Calculated properties

Ta2O5 (space group Cmmm) by PBEsol -> theoretical widest gap near the Fermi level 2.179 eV, theoretical gap between filled and empty levels 2.179 eV [measured: Ta2O5 (phase not stated): band gap 4.0 eV (approximate)]
CaZn2P2 (space group No. 164) by PBE0@PBE -> theoretical widest gap near the Fermi level 2.218 eV, theoretical gap between filled and empty levels 2.218 eV
ordered Ba0.5Ca0.5Ga2O4 (space group No. 44) by PBE0@PBE -> theoretical widest gap near the Fermi level 5.666 eV, theoretical gap between filled and empty levels 5.666 eV
ordered Ga0.5Al0.5As (space group No. 1), neutral Ga vacancy defect (Vac_Ga) (site 2 of 3), 24-atom cell by revPBE -> theoretical widest gap near the Fermi level 1.176 eV, theoretical gap between filled and empty levels 0.000 eV
CuInAl4S8 (space group No. 160) by PBEsol+D3(BJ) -> theoretical widest gap near the Fermi level 0.925 eV, theoretical gap between filled and empty levels 0.925 eV
BaSrZrGeO6 (space group No. 216) by HSE06@PBE -> theoretical widest gap near the Fermi level 5.999 eV, theoretical gap between filled and empty levels 5.999 eV
AlB5N6 (space group No. 8), neutral B vacancy defect (Vac_B) (site 5 of 5), 36-atom cell by LDA (remark: doubtful: the moment doesn't fit the electron count, so bands are partly filled on this k-mesh) -> theoretical widest gap near the Fermi level 2.015 eV, theoretical gap between filled and empty levels 0.000 eV
BiSb3Se3Te3, neutral Se antisite on the Sb site (Se_Sb) (next to 3 Se) in a sheet, 20-atom cell by PBE -> theoretical widest gap near the Fermi level 0.473 eV, theoretical gap between filled and empty levels 0.000 eV